Formula, Space group, System, Theory, Remark, Result
trigonal TaSnTiS6, No. 156, "Ti_i (q = 0), 36-atom cell, from the pure elements", SevenNet-0 (machine-learned potential), doubtful: it includes the strain energy of another functional's geometry, E_f -2.52 eV
theta-TaN, P-6m2, "(11-20) surface, 10.2 Å film", rev-vdW-DF2, doubtful: it includes the strain energy of another functional's geometry, E_surf 3.54 J m-2
orthorhombic PtRu3O8, No. 65, -, PBEsol, "doubtful: the average over energy may be far from the value at the Fermi level itself, and can even change the other way", "near-Fermi-level density of states (DOS, window half-width ≈ 0.4 eV) 0.512 states/eV per atom"
rhombohedral GaBSb2, No. 160, "Se_Sb (next to 3 B and 1 Ga), 1 in 14", PBEsol, -, substitutional energy 0.82 eV
monoclinic Ga2Sc3N5, No. 12, "V_N (q = 0) (site 3 of 3), 30-atom cell, from the pure elements", PET-OMat-S (machine-learned potential), -, E_f 2.92 eV
orthorhombic CdZnNa4S4, No. 23, -, PBEsol, -, ε_s 14.4
CdSe, -, "(110) film, about 8 Å thick", PBEsol, -, "near-Fermi-level density of states (DOS, window half-width ≈ 0.2 eV) 0.078 states/eV per atom"
monoclinic GaIn3N4, No. 6, "Al_Ga, 1 in 4", PBEsol, -, calculated energy gap between occupied and unoccupied states 0.105 eV